First-principles data

[RPBE on r2SCAN geometries] interstitial Rh in amorphous Ti42C17N41, largest interstitial voids as initial sites, relaxed, arithmetic mean over sites (remark: the same calculation in r2SCAN missed its lab check; a learned potential made the glass; single hops understate the barrier to diffusion): single-hop diffusion barrier, easiest hop = 0.98 eV, transition-state solution energy for the easiest hop, relative to bulk rhodium = 1.44 eV
[r²SCAN] interstitial Mo in amorphous Ni50Ta50, largest interstitial voids as initial sites, relaxed, arithmetic mean over sites (remark: this method missed its lab check; a learned potential made the glass; single hops understate the barrier to diffusion): single-hop diffusion barrier, easiest hop = 1.49 eV